compound; case; theory; remark; share of the named motion in the band [%]
low-cristobalite SiO2(101) (single-silanol coverage: 4.9 nm⁻²); "band of the Zn-O stretch of O bonded to Hf and Zn (the higher in wavenumber of 2 such; one mode per cell) at the reacting site after the step Hf-O-H* + ZnEt2 → Hf-O-ZnEt* + C2H6 (earlier: HfCl4 binds at O-H and loses Cl as HCl, then H2O replaces the grafted group's Cl with OH, releasing HCl (three times)), A_cell = 1.6 nm²"; r²SCAN+rVV10; "the product may have lower forms; less sure, as it couples to atoms that were held"; 42
β-Si3N4(0001) with NH2 and NH coverages of 6.0 and 6.0 nm⁻²; "band of the rock of CH3 bonded to N (mixed with the antisymmetric N-C stretch of CH3 bonded to N; the lower in wavenumber of 2 such; 10 modes per cell) at the reacting site after the step N-H* + Hf(NMe2)4 → N-Hf(NMe2)3* + HNMe2, A_cell = 1.5 nm²"; r²SCAN+rVV10; the product may have lower forms; 78
bare buckled-dimer Si(100)-p(2×2) surface; "band of the rock of CH3 bonded to N (mixed with the antisymmetric N-C stretch of CH3 bonded to N; the 3rd highest in wavenumber of 3 such; 2 modes per cell) at the reacting site after the step HfCp(NMe2)3 → Hf(C5H5)(NMe2)2* + NMe2*, A_cell = 1.2 nm²"; r²SCAN+rVV10; the product may have lower forms; 69